First-principles data

HISS gives an O vacancy near the interface of HfO2/SiO2 on Si0.75Ge0.25(001) strained to Si (0.9 Å into the amorphous SiO2 from interface 1, the upper (001) face of Si0.75Ge0.25 against SiO2, at a site bonded to 2 Si) (remark: one site in one model; shallow levels aren't counted) a stable charge state q for EF anywhere in the Si0.75Ge0.25 band gap of 0.00 e.

HISS predicts that a Si dangling bond (backed by two Si and one Ge, a model of the Pb1 centre) with Sb in place of the Si near the interface of SiO2 on Si0.75Ge0.25(001) strained to Si (1.0 Å into the Si0.75Ge0.25 from interface 1) (remark: one site in one model; shallow levels aren't counted) has a stable charge state q for EF anywhere in the Si0.75Ge0.25 band gap of 0.00 e.

TASK predicts that C on Si's site near the interface of pseudomorphic Si0.75Ge0.25 on Si(001) (3.4 Å into the Si from interface 1) (remark: one site in one model; shallow levels aren't counted) has a stable charge state q for EF anywhere in the Si0.75Ge0.25 band gap of 0.00 e.